Computed values

Q: What does PET-OMat-S (machine-learned potential) give for La$_2$Fe$_2$CSi$_2$ [C2/m, #12]?
A: The formation energy is -0.61 eV/atom.